Computed values

Compound  Space group  Theory  Lowest zone-center optical phonon frequency (negative if imaginary) [1/cm]  Direction-averaged optical dielectric constant  Static refractive index n(0) averaged over directions
Ba3PtO4  I4/mmm  SOGGA11  -44.84  5.548  2.355